[PBEsol on HSE06 geometries] c-In2O3, defect pair of a Ga dopant on an In site and a Zn dopant on an In site (Ga_In–Zn_In), charge 0, spin 1/2, on the In site with 6 O at a mean 2.18 Å and the In site with 6 O at a mean 2.19 Å, about C1 symmetry, nucleus: In with 6 O at 2.13 to 2.21 Å, 2.21 Å from the atom with the most spin (remark: a lower, rearranged state exists; the isotropic part lacks core polarization): isotropic ¹¹⁵In hyperfine coupling a = -101 MHz, axial ¹¹⁵In hyperfine coupling b (A∥ = a + 2b) = -2.29 MHz
[DFT-HSE06] InP, P-on-In antisite defect (P_In), charge +1, spin 1/2, about C3v symmetry, nucleus: In with 4 P at 2.54 to 2.65 Å, 4.8 Å from the atom with the most spin, mean of 6 alike (remark: its structure isn't quite that of the measured centre; the isotropic part lacks core polarization): isotropic ¹¹⁵In hyperfine coupling a = -13.4 MHz, axial ¹¹⁵In hyperfine coupling b (A∥ = a + 2b) = -0.88 MHz
[PBEsol on HSE06 geometries] InGaZnO4 (P2/m, No. 10), defect pair of a Ga-on-Zn antisite defect and a Li dopant on a Zn site (Ga_Zn–Li_Zn), Ga and Zn ordered in rows, charge +1, spin 1/2, about C1 symmetry, nucleus: In with 6 O at 2.15 to 2.26 Å, 3.11 Å from the atom with the most spin (remark: the isotropic part lacks core polarization): isotropic ¹¹⁵In hyperfine coupling a = -19.6 MHz, axial ¹¹⁵In hyperfine coupling b (A∥ = a + 2b) = -0.33 MHz
[DD-PBE0 on HSE06 geometries] rutile SnO2 (P42/mnm), In on Sn's site next to In on Sn's site, charge 0, spin 1, about Cs symmetry, nucleus: In with 6 O at 2.07 to 2.30 Å, part of the defect, 2.25 Å from the atom with the most spin (remark: the isotropic part lacks core polarization): isotropic ¹¹⁵In hyperfine coupling a = -50.6 MHz, axial ¹¹⁵In hyperfine coupling b (A∥ = a + 2b) = -1.13 MHz
[r2SCAN on HSE06 geometries] monoclinic HfO2 (P21/c), In on Hf's site next to interstitial H, charge -1, spin 1/2, about C1 symmetry, nucleus: In with 7 O at 2.09 to 2.37 Å, part of the defect, 4.22 Å from the atom with the most spin (remark: this charge is never the stable one; the isotropic part lacks core polarization): isotropic ¹¹⁵In hyperfine coupling a = 4.75 MHz, axial ¹¹⁵In hyperfine coupling b (A∥ = a + 2b) = 0.19 MHz